Computed values

* La2Ir4InAs3 (P-4m2): r2SCAN worst-axis resistivity scaling figure of merit ρ0 × λ 22.2 ×10⁻¹⁶ Ω m²